We ran r2SCAN meta-GGA on MgRu2Ge [#63] and found that its nearest neighbours (Ru–Ge) is 2.43 Å and its nearest neighbours (Mg–Ru) is 2.77 Å.
We ran r2SCAN meta-GGA on OsGa2 [Fddd] and found that its electrons per atom (filled shells, Os 5d) is 7.2, its band centre from the valence band top (filled shells, Os 5d) is -2.52 eV, its electrons per atom (filled shells, Ga 4s) is 1.0, its band centre from the valence band top (filled shells, Ga 4s) is -7.18 eV, its electrons per atom (filled shells, Ga 4p) is 2.1 and its band centre from the valence band top (filled shells, Ga 4p) is -4.61 eV.
We ran r2SCAN meta-GGA on Y3CoZn [#12] and found that its energy of formation is -0.12 eV/atom.
We ran r2SCAN meta-GGA on ScPdAuZn [#216] and found that its reflectance (450 nm) is 33 %, its reflectance (550 nm) is 32 %, its reflectance (633 nm) is 79 % and its reflectance (650 nm) is 81 %.
We ran r2SCAN with spin–orbit coupling on CsLuMgSe3 [Cmcm] and found that its valence spin splitting is 0.00 meV, its valence spin splitting coefficient α is 0.00 eV Å, its conduction spin splitting is 0.00 meV and its conduction spin splitting coefficient α is 0.00 eV Å.
When witherite (barium carbonate) [#62] is calculated with r2SCAN with spin–orbit coupling, the valence spin splitting is 0.00 meV, the valence spin splitting coefficient α is 0.00 eV Å, the conduction spin splitting is 0.00 meV and the conduction spin splitting coefficient α is 0.00 eV Å.
We ran r2SCAN meta-GGA on Mg2Ti2Ir3 [#166] and found that its shear modulus is 61.8 GPa, its Young's modulus is 161 GPa, its Poisson ratio is 0.31, its density is 10.2 g/cm³, its hydrostatic bulk modulus is 137 GPa and its universal anisotropy index is 0.39.
We ran r2SCAN+rVV10 on Mg2AuInSe4 [#121] and found that its mean Bader basin volume (Mg) is 6.8 Å³, its mean Bader basin volume (Au) is 28.1 Å³, its mean Bader basin volume (In) is 20.8 Å³ and its mean Bader basin volume (Se) is 37.4 Å³.
We ran r2SCAN meta-GGA on La2Rh3GeSi4 [#115] and found that its quadrupole coupling size (Ge) is 61.6 MHz and its highest NQR line (Ge) is 10.3 MHz.
We ran r2SCAN meta-GGA on SrCo2AsP [I4mm] and found that its energy of formation is -0.73 eV/atom.
We ran HSE06 hybrid DFT on RbU(BO3)2 [R-3] and found that its calculated least direct gap is 4.03 eV.
When V4CoIr5 [#123] is calculated with r2SCAN meta-GGA, the colour CIELAB (L*) is 82, the colour CIELAB (a*) is 0.00, the colour CIELAB (b*) is -2 and the colour CIELAB (C*) is 2.